At the DFT-PBE level, Fe$_{Mg}$ in rhombohedral AlInMgO$_{4}$ [R3m] (substituted fraction x = 1/4) (remark: doubtful) shows a substitutional energy of 4.01 eV.
According to DFT-PBE, Sb substituting for Si in thortveitite (Sc2Si2O7) [C2/m] (1 in 6) (remark: doubtful) has a substitutional energy of 6.72 eV.
At the DFT-PBEsol level, Cl substituting for S in LiScS2 [R-3m] (1 in 14) (remark: doubtful: it includes the strain energy of another functional's geometry) shows a substitutional energy of -0.01 eV.
At the DFT-PBEsol level, Fe$_{Ni}$ in fcc nickel (substituted fraction x = 1/27) shows a substitutional energy of -0.40 eV.